Formula  Case  Functional  Remark  Shortest O–Ti bond length [angstrom]  Longest O-Ti bond distance [angstrom]  r(H···A) as hydrogen-bond acceptor from N–H [angstrom]
(111) face of TiN with a full O adlayer, one-third H-capped, occupying the positions of the missing next N layer  surface O atom (bonded to 3 Ti; accepting an H bond from N; 0.1 Å below the adsorbate-free surface's top heavy atom) beside reacted HfCp(NMe2)3 (turned into C11H24HfN3 (with H from the slab, with no bond to the surface)), surface coverage 0.62 nm⁻²  r2SCAN+rVV10  an idealized termination; other products may be lower  1.98  2.00  2.16